Computed values

With a learned potential, on a structure that the potential relaxed and DFT didn't, we obtain for TiY<sub>2</sub>SrO<sub>6</sub> (P2<sub>1</sub>) a V<sub>MLIP</sub> (MLIP-relaxed geometry, not DFT-relaxed) of 14.42 Å3/atom, a MLIP formation energy (MLIP-relaxed structure, no DFT relaxation) of -3.637 eV/atom and a machine-learned force field energy above the hull of competing phases (MLFF-optimised geometry, not optimised by DFT) of 94 meV/atom.

With DFT-r2SCAN, we obtain for Re<sub>2</sub>LaB<sub>2</sub> (Fddd) a formation enthalpy of -0.24 eV/atom.

Calculations on NaFe4S2 (P42/mnm) with DFT-r2SCAN yield a magnetic moment of 1.64 Bohr magnetons per atom.

Calculations on Zn<sub>4</sub>AuCu<sub>3</sub> (Im-3m) with DFT-r2SCAN yield a formation enthalpy of -0.10 eV/atom.